formerly bare AlN(10-10) after exchanging 6.5 N per nm² for F at 3 F per N, reaction N(surface) + 3 HF(g) → 3 F(surface) + NH3(g), 0.93 nm² slab cell by HSE06//r2SCAN+rVV10 (remark: not checked against measurements; a rebuilt layer, which a real surface needn't reach) -> ΔEr averaged over coverage from 0 to this value -4.75 eV, average reaction energy from 4.3 per nm² to this coverage -3.73 eV
initially bare Al(111), after adsorbing 7.3 N per nm², reaction 1/2 N2(g) → N(surface), 0.83 nm² cell by rev-vdW-DF2//r2SCAN+rVV10 (remark: r2SCAN+rVV10 missed its lab check; a rebuilt layer, which a real surface needn't reach) -> ΔEr averaged over coverage from 0 to this value -1.65 eV, average reaction energy from 4.8 per nm² to this coverage -1.76 eV
Si(100)(2×1)-H (one H atop each dimer atom) with 3.4 F per nm² substituted for H, reaction H(surface) + HF(g) → F(surface) + H2(g), 1.18 nm² slab cell by HSE06//r2SCAN+rVV10 (remark: r2SCAN+rVV10 missed its lab check on metals) -> ΔEr averaged over coverage from 0 to this value -0.82 eV, average reaction energy from 1.7 per nm² to this coverage -0.81 eV
Cu(110) + 1.4 N/nm² (adsorbed on the bare surface), reaction NH3(g) → N(surface) + 3/2 H2(g), 0.72 nm² slab cell by r2SCAN+rVV10 (remark: this method missed its lab check) -> ΔEr averaged over coverage from 0 to this value 1.76 eV